Computed values

| Compound | Symmetry | System | Functional | Ionization energy [eV] |
|---|---|---|---|---|
| WSSe | P-3m1, no. 164 | two-dimensional crystal, N = 2 layers | vdW-DF-cx | 4.62 |